Task: estimate the RPBE ΔSCF on r2SCAN+rVV10 geometries result for a C atom (in C8H23N4Ti; bonded to 3 H and N; one of 6 alike) of reacted Ti(NMe2)4 (split into C8H23N4Ti (on W) and H (on W)) on adsorbate-free W(110) (coverage 0.88 per nm²) (remark: its lab check passed, but had no case like this; other products may be lower; the hole is probably overscreened in this small cell; a charge-transfer final state, so the main line may lie higher).
Answer: core-level C 1s binding energy (from the Fermi level, calibrated to one measured line) 286.38 eV

Q: What does r2SCAN+rVV10 give for the reaction Si-O + HCl → Si-Cl + H-O of one molecule with one Si-O bond in FSG dielectric (SiOF) with [F] = 7 at.% (Si<sub>36</sub>F<sub>8</sub>O<sub>68</sub>) (at one 1.62 Å bond picked for a low transition state, with the attacked Si bonded to 4 O, and the leaving O to 2 Si at an angle of 131° to the bond, at the transition state) (remark: the glass is a bond-switching model; leaves out any barrier to the bond's final parting; a higher saddle may lie on the way)?
A: The Bader charge of the attacked Si is 3.23 e, the Bader charge of the leaving O is -1.56 e, the Bader charge of the molecule's Cl is -0.72 e and the Bader charge of the transferred H is 0.68 e.

Task: estimate the DFT-PBEsol result for zirconium-doped wurtzite AlN (6.25% of the cation sites) with 2.08% compensating cation vacancies ((0001) film at +2% biaxial strain, one quasi-random Al44Zr3N48 cell, single domain) (remark: the same calculation in r2SCAN+rVV10 missed its lab check).
Answer: piezoelectric constant d33,f of a clamped film (along its normal) 11.10 pm/V

Q: What does RPBE give for diffusion of the Si self-interstitial along the (011) twin boundary in C54 TiSi2 (with a the shortest axis and c the longest) (remark: not checked against measurements)?
A: The segregation energy from the same defect in bulk TiSi2 (negative if bound) is -1.17 eV.

Q: What does r2SCAN+rVV10 give for zinc and niobium co-doped GaN, hexagonal BN-like polymorph with planarity enforced, 4.17% and 2.08% of cation sites respectively (stress-free, one quasi-random Ga45Zn2NbN48 cell)?
A: The mean Bader charge of Ga is 1.70 e, the mean Bader charge of Zn is 1.14 e, the mean Bader charge of Nb is 2.40 e and the mean Bader charge of N is -1.70 e.

Q: What does HSE06 (partly with r2SCAN force constants) + T-matrix and Boltzmann transport give for substitutional Sn on the Zn site in zinc-blende ZnSe (charge +2, no free-carrier scattering, 1e20 defects/cm³) (remark: the same calculation in r2SCAN missed its lab check on dopants that give free carriers; the change in the bonds probably reaches beyond the atoms calculated)?
A: The mean phonon-defect scattering rate from the mass change alone (0.5 THz) is 0.013 ns⁻¹, the mean phonon-defect scattering rate from the mass change alone (1 THz) is 0.38 ns⁻¹, the mean phonon-defect scattering rate from the mass change alone (1.5 THz) is 7.2 ns⁻¹, the mean phonon-defect scattering rate from the mass change alone (2 THz) is 20 ns⁻¹ and the mean phonon-defect scattering rate from the mass change alone (3 THz) is 11 ns⁻¹.

Q: What does r2SCAN+rVV10 give for wurtzite AlN with Mg on 8.33% of the cation sites and Si on 8.33% of the cation sites ((0001) film at -2% biaxial strain, one quasi-random Al40Mg4Si4N48 cell, single domain) (remark: this method missed its lab check)?
A: The piezoelectric constant d33,f of a clamped film (along its normal) is 2.72 pm/V.

Q: What does DD-RSH-CAM give for substitutional Re on the In site in bixbyite indium oxide [Ia-3] (on the 24d site with 6 O neighbours at a mean 2.19 Å) (remark: a lower state may be missing)?
A: The zero phonon line (hole capture at charge +2) is 2.11 eV, the relaxation energy (hole capture at charge +2) is 1.16 eV, the mean phonon energy (hole capture at charge +2) is 72 meV, the lower bound on the Huang Rhys factor (hole capture at charge +2) is 16.2, the classical barrier to nonradiative capture (hole capture at charge +2) is 0.20 eV and the emission peak if radiative (hole capture at charge +2) is 0.96 eV.

Q: What does a collision-limit estimate on r2SCAN-D4//PBE0-D3(BJ) give for the gas-phase reaction SiCl3(NMe2) → SiCl2(NMe2) + Cl (remark: not checked against measurements)?
A: The log10 of an upper bound on the high-pressure rate constant in s⁻¹ (200 °C) is -31.9, the log10 of an upper bound on the high-pressure rate constant in s⁻¹ (300 °C) is -23.4 and the log10 of an upper bound on the high-pressure rate constant in s⁻¹ (400 °C) is -17.3.

Task: estimate the BEEF-vdW on rescaled rev-vdW-DF2 geometries result for C in place of one Si atom 4.2 Å below the Si-terminated MnP-type RhSi(011) surface (axes b < a < c) (remark: the same calculation in rev-vdW-DF2 missed its lab check on pure metals).
Answer: substitution energy (C taken from gaseous CH4 minus 2 H2, Si returned to solid Si) 5.05 eV

Q: What does ωB97M-V without VV10//ωB97X-D3(BJ) give for gaseous ScCl3(SMe2) (name: trichloro(dimethyl sulfide)scandium)?
A: The dipole moment is 5.36 D.

Q: What does PBEsol on r2SCAN+rVV10 geometries give for a free-standing (010) slab of polar orthorhombic (Pca21) Hf<sub>0.5</sub>Zr<sub>0.5</sub>O<sub>2</sub> with 2 cation layers (polar axis c, Hf and Zr in alternate planes, in-plane lattice relaxed, with areas as cut, bare) (remark: not checked against measurements)?
A: The energy of the crystal that it was cut from relative to the bulk monoclinic (P21/c) phase is 55.2 meV per cation.

Q: What does DFT-r2SCAN give for heavily boron-doped 3C-SiC (F-43m, doping concentration 1.5×10²¹ cm⁻³, 3.12% C-site substitution) (periodic array of neutral dopants, at the undoped r2SCAN lattice) (remark: not checked against measurements)?
A: The mean linear lattice strain if the cell were freed is 0.246 %, the linear lattice strain per dopant density is 1.63 Å³ and the calculated change in the band gap from the dopants' lattice strain alone is 0.005 eV.

Task: estimate the HSE06+rVV10 on r2SCAN+rVV10 geometries result for Pd (single atom) / free-standing 1L h-BN with tetravacancy (1 B + 3 adjacent atoms missing) (where it lands, in a periodic sheet of 68 atoms).
Answer: highest filled level relative to the vacuum (on the atom's side) -5.33 eV and lowest empty level relative to the vacuum (on the atom's side) -1.84 eV

Q: What does LAK on r2SCAN geometries give for a Zn atom (with a share of the trapped electrons; neighbours O at 1.99, 2.00 and 2.18 Å; nearest metal Ga at 2.51 Å; 1.81 Å from the defect) at an O vacancy (charge 0; the missing O was bonded to 1 In, 1 Ga and 2 Zn; nearest metals Ga at 1.7 Å, Zn at 1.8 Å, Zn at 2.3 Å, In at 2.4 Å and Zn at 3.2 Å) in InGaZnO<sub>4</sub> with an amorphous structure (remark: such values missed their lab check; a learned potential made the glass; the sign means little, as η is near 1)?
A: The quadrupole coupling C_Q of ⁶⁷Zn is 18.3 MHz and the field-gradient asymmetry η is 0.84.

Q: What does rev-vdW-DF2 give for the reaction Al(CH3)2(Cp)* → Al(CH3)2* + (Cp)* on Al/Rh-terminated RhAl(110) (remark: this method puts whole depositions too far uphill)?
A: The reaction energy (each species adsorbed separately) is 0.12 eV.

Q: What does B2GP-PLYP-D3(BJ)//ωB97X-D3(BJ) give for the dissociation of an isolated SOBr<sub>2</sub> molecule into SOBr and Br⁻ upon capture of a free electron (remark: not checked against measurements)?
A: The thermochemical threshold energy at 0 K is -1.66 eV.

Task: estimate the PBE0-D3(BJ)//ωB97X-D3(BJ) result for the gas-phase dissociative ionization e⁻ + SeMe(SMe) → SeMe⁺ + SMe + 2 e⁻ (remark: not checked against measurements).
Answer: thermochemical threshold energy at 0 K 11.20 eV

Q: What does LAK on r2SCAN geometries give for an O atom (bonded to 2 In and 2 Zn; 2.82 Å from the defect) at an O vacancy (charge +2; the missing O was bonded to 1 In and 2 Ga; nearest metals Ga at 2.0 Å, In at 2.1 Å, Ga at 2.3 Å, Zn at 2.7 Å and In at 3.4 Å) in amorphous indium gallium zinc oxide with an atomic ratio of In:Ga:Zn = 3:1:1 (remark: such values missed their lab check; a learned potential made the glass; the sign means little, as η is near 1)?
A: The quadrupole coupling C_Q of ¹⁷O is 2.89 MHz.

Task: estimate the r2SCAN-D4//ωB97X-D3(BJ) result for the gas-phase EI fragmentation CoCl(NH<sub>2</sub>) + e⁻ → [Co(NH<sub>2</sub>)]⁺ + Cl + 2e⁻ (remark: not checked against measurements; an electronic state is unsure).
Answer: thermochemical threshold energy at 0 K 11.85 eV

Q: What does CCSD(T)//ωB97X-D3(BJ) give for the dissociation of an isolated CrCl<sub>4</sub> molecule into CrCl<sub>3</sub> and Cl⁻ upon capture of a free electron (remark: not checked against measurements; some of this molecule's thresholds have a large triples correction)?
A: The thermochemical threshold energy at 0 K is -0.95 eV.

Task: estimate the r2SCAN-D4//PBE0-D3(BJ) result for the gas-phase reaction Sn(NMe2)4 + HF → SnF(NMe2)3 + HNMe2 (remark: not checked against measurements).
Answer: reaction enthalpy at 298 K -73.6 kJ/mol

Q: What does r2SCAN + Boltzmann transport with a constant mean free path give for Lu5In3 [P63/mcm] (r2SCAN structure) (remark: this method missed its lab check; a lower, magnetic state may exist; a component's sign depends on the scattering that is assumed; the bands' parts of the mean Hall coefficient nearly cancel, so unequal scattering could change even its sign)?
A: The ordinary weak-field Hall coefficient at 295 K (negative if electron-like) (field along a) is 4.43 ×10⁻¹⁰ m³/C, the ordinary weak-field Hall coefficient at 295 K (negative if electron-like) (field along c) is -0.656 ×10⁻¹⁰ m³/C and the ordinary weak-field Hall coefficient at 295 K (negative if electron-like) (averaged over directions) is 2.74 ×10⁻¹⁰ m³/C.

Task: estimate the rev-vdW-DF2 result for the band of the Si-I stretch of I bonded to Si (mixed with the skeletal bend at SiH2 bonded to I and O; one mode per cell) at the reacting site after the step O-H* + SiH2I2 → O-SiH2I* + HI on SiO<sub>2</sub>(101) (α-cristobalite, 4.9 single silanols/nm²) (1.6 nm² cell) (remark: such values missed their lab check in r2SCAN+rVV10; the product may have lower forms; less sure, as it couples to atoms that were held).
Answer: harmonic wavenumber 340 cm-1